First-principles data

compound  symmetry  system  method  result
Ca3SeC3  P-6m2  -1.5% uniaxial strain along [0001]  DFT-HSE06  calculated band gap 1.95 eV
BaAsO3  Fm-3m  -  vdW-DF2  ΔHf -2.08 eV atom⁻¹
Li2RbSb  R-3m  -  mBEEF  electron effective mass 0.28 mₑ
MgBa2F6  I4/mmm  +0.75% biaxial strain in the (001) plane  DFT-r2SCAN  min. optical phonon freq. at Γ (imag. as negative) 80.02 1/cm; average high-frequency dielectric constant 2.395; n∞ (orientational average) 1.548; refractive index difference ne − no -0.012